[DFT (r2SCAN)] Sn atom dissolved interstitially in amorphous Ru46W28N26, relaxed from the largest voids, mean over sites (remark: a learned potential made the glass): Bader charge of Sn (at the easiest hop's saddle) = 0.55 e, Bader volume of Sn (at the easiest hop's saddle) = 17.8 Å³, magnetic moment of Sn (at the easiest hop's saddle) = 0 μB, distance from Sn to its nearest atom (at the easiest hop's saddle) = 2.51 Å
[HSE06 ΔSCF on r2SCAN geometries] amorphous oxide of Ga and Zn in the atomic ratio 2:1, Ga atom (with a share of the trapped electrons; neighbours O at 1.85, 1.90 and 1.94 Å; H at 1.94 Å; nearest metal Ga at 2.45 Å; 1.68 Å from the defect) at an O vacancy holding one H (charge -1; as H on metal; the missing O was bonded to 3 Ga; nearest metals Ga at 1.7 Å, Ga at 1.8 Å, Ga at 2.2 Å, Zn at 2.9 Å and Ga at 3.1 Å) (remark: not checked against measurements; a learned potential made the glass; metals trap two of the electrons; without the cell's charged background, about 0.2 eV higher per unit of positive charge): core-level Ga 2p binding-energy shift (relative to its element's mean in the defect-free film) = -0.43 eV
[LAK with a full core hole on r2SCAN geometries] amorphous form of Ga2O3, O atom (neighbours Ga at 1.86 Å (which has 4 O), Ga at 1.87 Å (4 O), Ga at 1.90 Å (4 O)), defect-free, quenched sample 7, 1 eV broadening, energy scale calibrated to ZnO's measured peak (remark: such values missed their lab check; a learned potential made the glass): onset of the O K-edge absorption (where the cross-section reaches 0.25 Mb) = 533.29 eV, centroid of the O K-edge absorption (over 528 to 548 eV) = 538.84 eV, peak energy of the O K-edge absorption (1st of 3 peaks) = 535.0 eV, peak energy of the O K-edge absorption (2nd of 3 peaks) = 537.0 eV, peak energy of the O K-edge absorption (3rd of 3 peaks) = 546.8 eV
[rev-vdW-DF2] titanium at the coincidence interface joining Ru(0001) to a graphene bilayer, one solute atom per 0.82 nm², matched at 13:16 surface cells, rotated by 13.9°, graphene strained by -1% and -1% (remark: the same calculation in r2SCAN missed its lab check; an idealized interface, with no sites tried inside the graphene): Rice-Wang change in the work of separation per solute atom (negative if embrittling) (solute on the graphene fracture surface) = 5.62 eV
[PBEsol on HSE06 geometries] germanium (Ge), interstitial Co atom, at the measured lattice, charge +1, spin 1, about Td symmetry, nucleus: Ge with 4 Ge at 2.44 to 2.45 Å, 4.98 Å from the atom with the most spin, mean of 4 alike: net spin on the atom (in its Voronoi cell) = 0.000 electrons
[r2SCAN+rVV10] monoclinic (P21/c) HfO2 with Ba on 3.12% of the cation sites and W on 3.12% of the cation sites, stress-free, one quasi-random Hf30BaWO64 cell (remark: not checked against measurements): shortest edge of the pseudocubic cell = 5.112 Å, middle edge of the pseudocubic cell = 5.206 Å, longest edge of the pseudocubic cell = 5.251 Å
[HSE06-D3(BJ)//r2SCAN+rVV10] LiF(100), reaction Li* + F* + CH3SH(g) → Li vacancy + Li(SCH3)(g) + HF(g) at a top Li atom (originally bonded to 5 F), 1.18 nm² cell (remark: r2SCAN+rVV10 missed its lab check on which materials etch): overall reaction energy per atom removed = 4.95 eV
[DFT (r2SCAN)] Ga-doped Si3Ge (P-4m2, 0.694% of Si sites substituted, 2.5×10²⁰ cm⁻³), ordered alloy, periodic array of neutral dopants, site beside 2 Si and 2 Ge, at the undoped r2SCAN lattice, site symmetry mm2, no spin-orbit coupling (remark: the same calculation in HSE06 missed its lab check; another form is close in energy, and other methods may prefer it): calculated change in the band gap (undoped host with as many holes in jellium) = 0.005 eV, optical effective mass (undoped host with as many holes in jellium) = 0.317 m_e, unscreened plasma energy (undoped host with as many holes in jellium) = 1.04 eV
[rev-vdW-DF2] single Si_N substitution 4.3 Å below the (100) surface of TiN (remark: run without spin, though it may be magnetic): height of Si above the clean surface's top atoms = -4.22 Å, displacement of Si from the lattice site = 0.08 Å, distance from Si to the nearest Ti = 2.27 Å, Bader charge of Si = -0.94 e, largest displacement of a host atom = 0.26 Å
[DFT (r2SCAN)] Ba-substituted Pbca Hf0.5Zr0.5O2 (antipolar orthorhombic), Ba/(all cations) = 6.25%, compensating O vacancy site fraction = 3.12%, clamped to the polar phase's (111) plane at 0% biaxial strain, in its own lowest orientation, one quasi-random Hf15Zr15Ba2O62 cell (remark: not checked against measurements): shortest edge of the pseudocubic cell = 5.030 Å, middle edge of the pseudocubic cell = 5.150 Å, longest edge of the pseudocubic cell = 5.309 Å
[hybrid DFT (HSE06)] rutile tin dioxide (space group P42/mnm, tetragonal), interstitial Ru (Ru_i) diffusion, path: the lowest for long-range travel, charge +2 (remark: a change of spin could lower the barrier; a rival form or path lies close; not checked against measurements): migration volume (positive if pressure raises the barrier) = 3.3 Å³
[HISS] 4H-silicon carbide, Ti substitutional on Si adjacent to a Si-site vacancy, on the hexagonal site of Si and the quasi-cubic site of Si, net spin 2 μB at charge 0 and 3 μB at charge -1, in a metastable form at charge 0 (remark: the same atoms are lower as another defect; may be a broken-symmetry spin state; the spin is unsure; the pair isn't bound at some charges; such values missed their lab check): relaxation energy (charge 0, from the geometry of charge -1) = 0.33 eV, Huang Rhys factor (charge 0, from the geometry of charge -1) = 4.7, effective phonon energy (charge 0, along the 0/-1 configuration coordinate) = 61 meV, relaxation energy (charge -1, from the geometry of charge 0) = 0.30 eV, Huang Rhys factor (charge -1, from the geometry of charge 0) = 4.2, effective phonon energy (charge -1, along the 0/-1 configuration coordinate) = 59 meV
[DFT (r2SCAN)] molybdenum disilicide (MoSi2) (space group I4/mmm, tetragonal), brittle cleavage along a (001) sheet of Ge solutes occupying Si lattice sites, C11b structure, 2.44 Ge per nm² or 1 per 4 primitive cells of the plane, neutral cell, cut between atomic planes 1.33 Å apart, with Si outermost on both sides, with Ge on the relaxed surface after cleaving: Bader charge of Ge = -0.06 e, shortest Ge-Mo distance = 2.745 Å, height of Ge above the outermost host atom = 0.28 Å
[DFT (r2SCAN)] 2 added H at a regular Ge-Ge bond near the nitridated GeO2/Ge(001) interface, 1.1 Å into the Ge from interface 2 (remark: one site in one model; its rebonding leaves an atom further out short of a bond; not checked against measurements): binding energy (positive if bound) relative to 2 free H atoms (charge +1 before and after) = 5.07 eV
[harmonic transition-state theory on RPBE//rev-vdW-DF2] reaction Rh(C2H4)2(acac)* → Rh(C2H4)(acac)* + C2H4* on Rh(211) precovered with 5.6 CH3 per nm², 1.78 nm² cell, acac: acetylacetonate (remark: DFT didn't follow the whole path; may be too fast, as any rise to the separated fragments isn't counted): log10 of the reaction probability per collision from the gas (300 °C, if the layer doesn't block it) = -36.4
[HSE06 on r2SCAN geometries] BAs (F-43m) with 3.12% of the As atoms replaced by O (1.1×10²¹ cm⁻³), periodic array of neutral dopants, at the undoped r2SCAN lattice, site symmetry mm2, no spin-orbit coupling (remark: not checked against measurements; another form is close in energy, and other methods may prefer it): calculated mean energy of the lowest majority-spin impurity band in the gap (above the valence band edge) = 0.45 eV, calculated bottom of the lowest majority-spin impurity band in the gap (above the valence band edge) = 0.33 eV, calculated top of the lowest majority-spin impurity band in the gap (above the valence band edge) = 0.54 eV, filling of the lowest majority-spin impurity band in the gap = 100 %, share on O of the lowest majority-spin impurity band in the gap = 5 %, share on O's neighbors of the lowest majority-spin impurity band in the gap = 46 %
[B3LYP-D4/C-PCM with no outer waters] aqueous [Bi(C6H4O2)(OH)(H2O)2], roughly square pyramidal, singlet, ligand bound by 2 phenolic O; ligand, in any protonation state: catecholate: O-H bond length of the most positive H = 0.971 Å, zero-point energy = 381.6 kJ/mol, coordination number of Bi = 5
[hybrid DFT (HSE06)] a-La2O3/a-HfO2 interface with a nearby oxygen vacancy, 5.2 Å into the amorphous HfO2 from interface 2, at a site bonded to 3 Hf (remark: one site in one model; includes a wider rearrangement of the stack; not converged with the cell's size; a lower structure may be missing; this method missed its lab check; includes rebonding): mass-weighted displacement ΔQ between the charge states (+2/0) = 34.0 amu^½ Å
[optB88-vdW on rev-vdW-DF2 geometries] unmodified copper (110), ordered monolayer of the thiol C6H6S (R-SH → RS* + ½ H2, R = phenyl) (remark: not checked against measurements; without the metal adatoms that real thiolates bind; a thicker slab binds a little more weakly; a small difference, which magnifies errors): reaction energy per added molecule (on going from 3.72 to 4.46 per nm², negative if favourable) = -1.3 eV
[ωB97X-D3(BJ)] product complex of the gas-phase silylation Cu(iPr-amd) + Si2Cl6 → Cu(SiCl3) + SiCl3N(C(CH3)(NCH(CH3)2))(CH(CH3)2), singlet; iPr-amd: N,N'-diisopropylacetamidinate: Si-N distance (bond that the reaction forms) = 1.79 Å, Si-N Mayer bond order (bond that the reaction forms) = 1.77
[RPBE//rev-vdW-DF2] TaCp adsorbed on Si-terminated TaSi2(10-12) precovered with 15.7 Si per nm², 1.53 nm² cell (remark: the same calculation in rev-vdW-DF2 missed its lab check on clean surfaces; the layer has a lower arrangement that the search missed; the layer is metastable): formation energy (against Ta(s), CH4(g) and H2(g)) = 4.71 eV, change in adsorption energy from the clean surface (positive if weaker) = -0.01 eV
[ωB97M-V/SMD//B3LYP-D4] aqueous-phase scission of the silicon–oxygen bond in Si(OSiH3)F2-OSiH3 (a molecular model for SiO2) by the OH⁻ ion, 6 further explicit waters, etchant at 1 mol/L, associative path (remark: this method missed its lab check; the change with temperature is unreliable): Gibbs energy barrier at 80 °C (largest rise from the reactants or any minimum reached first) = 70.9 kJ/mol, log10 of the Eyring rate per bond in s⁻¹ (80 °C, 1 mol/L of etchant) = 2.4
[DFT (r2SCAN)] amorphous In-Ga-Zn oxide (In:Ga:Zn = 1:4:1), O atom (bonded to 3 Ga; 3.54 Å from the defect) at interstitial H (charge -1; as a hydroxyl; nearest metals Zn at 2.4 Å, Ga at 2.5 Å, Zn at 2.6 Å, Ga at 2.6 Å and In at 3.1 Å) (remark: such values missed their lab check; a learned potential made the glass; metals trap two of the electrons, and in HSE06 such forms are almost never as stable as charge +1; includes a lasting rearrangement of the glass): quadrupole coupling C_Q of ¹⁷O = 6.16 MHz, field-gradient asymmetry η = 0.18
[r2SCAN+rVV10] antipolar o-HfO2 (011) film (Pbca, freestanding, 8 cation layers thick), indexed on a 10.0 × 5.2 × 5.0 Å cell, with 6 H2O taken up on each face per 72 Å² cell (remark: not checked against measurements): mean bond length of O bound to 3 cations (at the surface) = 2.12 Å, mean Bader charge of O bound to 3 cations (at the surface) = -1.31 e, mean bond length of OH bound to 1 cation (at the surface) = 2.07 Å, mean Bader charge of OH bound to 1 cation (at the surface) = -0.69 e, mean bond length of OH bound to 2 cations (at the surface) = 2.16 Å, mean Bader charge of OH bound to 2 cations (at the surface) = -0.69 e
[ωB97M-V//r2SCAN+rVV10] α-AlF3 (11-20) surface, reaction Al* + 3 F* + 2 Zn(C2H5)2(g) → Al vacancy + AlF(C2H5)2(g) + 2 ZnF(C2H5)(g) at a top Al atom (originally bonded to 5 F), 1.39 nm² cell (remark: r2SCAN+rVV10 missed its lab check on which materials etch): overall reaction energy per atom removed = 5.41 eV
[DFT (r2SCAN)] amorphous oxide of In and Ga in the atomic ratio 1:2, Ga atom (bonded to 4 O; 3.50 Å from the defect) at interstitial H (charge -1; as H on metal; nearest metals Ga at 1.7 Å, In at 1.9 Å, Ga at 3.1 Å, Ga at 3.2 Å and In at 3.2 Å) (remark: not checked against measurements; a learned potential made the glass; usually not the lowest form at this charge; includes a lasting rearrangement of the glass; without the cell's charged background, about 0.2 eV higher per unit of positive charge; with the core hole its sign may differ): initial-state Ga 1s binding-energy shift (relative to its element's mean in the defect-free film) = 0.13 eV, initial-state Ga 1s binding-energy shift (relative to the same atom without the defect) = 0.03 eV
[optB88-vdW//rev-vdW-DF2] Si2H6/iPr-dad-covered CoSi2(111) (Si-terminated, 0.7 iPr-dad/nm²), 1.49 nm² cell, iPr-dad: 1,4-diisopropyl-1,4-diazabutadiene (remark: the same calculation in rev-vdW-DF2 missed its lab check on clean surfaces): adsorption energy (negative if bound) = -0.57 eV
[LC-ωPBE-D3(BJ)/SMD//B3LYP-D4] the aqueous cleavage of the Zr-O bond of Zr(OH)3-OZr(OH)3 (a cluster model of ZrO2) by F⁻, 2 further explicit waters, etchant at 1 mol/L, a path on which the metal first binds the new group (remark: this method missed its lab check; includes the metal's uptake of water; the metal may hold too few waters; forms with a further bridge, which can be much lower, were left out): Gibbs energy of the product complex relative to the separated reactants (25 °C) = -40.8 kJ/mol
[HSE06 on r2SCAN geometries] amorphous In-Ga-Zn-O (In:Ga:Zn = 1:2:1), O atom (bonded to 1 In, 1 Ga and 1 Zn at 1.85 to 2.21 Å), defect-free, quenched sample 7 (remark: such values missed their lab check; a learned potential made the glass): quadrupole coupling C_Q of ¹⁷O = 5.38 MHz
[r2SCAN+rVV10] short-circuited Ru(0001)/HfO2(111)/Ru(0001) capacitor with a polar Pca2_1 film, 6 cation planes thick, hcp Ru strained to fit the film, abrupt single-domain model, polarization counted from cubic fluorite, with 1/2 F added for each outermost cation at its top interface (remark: not checked against measurements): difference between the polarities in the two interfaces' mean electron barrier (polarized up minus down) = -0.25 eV, energy difference between the polarities (polarized up minus down) = -0.39 J/m², voltage on the top electrode that makes both polarities equally stable (to first order) = 0.61 V
[r2SCAN with a full core hole] amorphous In-Ga-Zn-O (In:Ga:Zn = 2:3:1), O atom (neighbours Ga at 1.81 Å (which has 4 O), In at 2.11 Å (5 O), In at 2.18 Å (5 O)), defect-free, quenched sample 7, 1 eV broadening, energy scale calibrated to ZnO's measured peak (remark: such values missed their lab check; a learned potential made the glass): onset of the O K-edge absorption (where the cross-section reaches 0.25 Mb) = 532.02 eV, centroid of the O K-edge absorption (over 528 to 548 eV) = 538.55 eV, peak energy of the O K-edge absorption (1st of 3 peaks) = 533.5 eV, peak energy of the O K-edge absorption (2nd of 3 peaks) = 537.4 eV, peak energy of the O K-edge absorption (3rd of 3 peaks) = 543.6 eV
[rev-vdW-DF2] CHCHCHCH(ads) on HfN(100) with Hf/N termination: shortest bond from adsorbate C to surface Hf = 2.28 Å, longest C-H bond length within the adsorbate = 1.11 Å, longest C-C bond length within the adsorbate = 1.45 Å